compound; case; functional; remark; A_iso(¹⁷O) [MHz]; principal value of A(¹⁷O) with the smallest magnitude [MHz]; principal ¹⁷O hyperfine coupling constant of intermediate magnitude [MHz]; ¹⁷O hyperfine principal value (largest in magnitude) [MHz]
amorphous indium gallium oxide with an atomic In:Ga ratio of 1:2; "O atom (neighbours Ga at 1.82 Å (which has 3 O), Ga at 1.88 Å (4 O), Ga at 2.19 Å (5 O); 2.92 Å from the defect) at an O vacancy (charge +1; the missing O was bonded to 3 Ga; nearest metals Ga at 1.6 Å, Ga at 1.8 Å, Ga at 2.1 Å, In at 3.1 Å and Ga at 3.6 Å)"; LAK on r2SCAN geometries; "not checked against measurements; a learned potential made the glass; it may ionize in a larger cell; this form is never the stable one in HSE06"; -52.3; -41.9; -42.5; -72.5